Calculated properties

PBEsol ΔSCF on r²SCAN+rVV10 geometries gives a C atom (in C6H18HfN3; bonded to 3 H and N; C-N 1.47 Å; one of 5 alike) of reacted HfCp(NMe2)3 (split into C6H18HfN3 (on Si and Ti) and C5H5 (on Ti)) on clean C54-TiSi2(001) (coverage 0.64 per nm²) (remark: its lab check passed, but had no case like this; the thin slab distorts; the surface is metastable, as it has a lower form; other products may be lower) a C 1s binding energy (referenced to the Fermi level, calibrated to one measured line) of 285.47 eV.

PBEsol predicts that single-layer SnS-type PbGeS2 with upper Ge/S and lower Pb/S atoms (in a form with the polar displacement turned along the zigzag axis, on the polar form's lattice) (remark: not checked against measurements) has an energy referenced to the polar state of 80.88 meV per 4-atom cell.

r²SCAN+rVV10//rev-vdW-DF2 gives the reaction Al(CH3)2Cl* → Al(CH3)Cl* + CH3* on Al-terminated RuAl(100) precovered with 3.1 (Cp) per nm² (1.61 nm² cell) (remark: the same calculation in rev-vdW-DF2 missed its lab check on clean surfaces' barriers; the saddle has no imaginary mode on a rigid slab) a barrier height from the adsorbed reactant to the transition state of 1.57 eV.

B2GP-PLYP-D3(BJ)//ωB97X-D3(BJ) gives the gas-phase dissociative electron attachment e⁻ + Ga(NH2)(NHtBu)2 → Ga(NH2)(NHtBu) + NHtBu⁻ (remark: not checked against measurements) a thermochemical threshold Eth(0 K) of 2.87 eV.